Computed values

- V2Mn4GeSi in No. 123, P4/mmm-ordered, unlike-pair fraction 33%: MACE-MPA-0 (machine-learned potential) total energy with respect to the P4/mmm configuration with 100% unlike-atom pairs 91.91 meV/atom